OH-terminated α-cristobalite SiO2(101) with 4.9 OH nm⁻² as single silanols, reaction O-Ge(OMe)3* + H2O → O-Ge(OH)(OMe)2* + MeOH (co-reactant's ligand exchange; following O-H* + Ge(OMe)4 → O-Ge(OMe)3* + MeOH; the grafted Ge is bonded to one O of the surface), 1.63 nm² cell / rev-vdW-DF2//r2SCAN+rVV10 (remark: not checked against measurements) / ΔE_ads of the pre-reaction complex (negative when bound) -0.72 eV / net energy change from isolated reactants to isolated products 0.16 eV / E(separated products) − E(separated reactants) at the best site found 0.06 eV / reaction energy from isolated reactants to adsorbed products (before desorption) -0.59 eV / gaseous product desorption energy 0.75 eV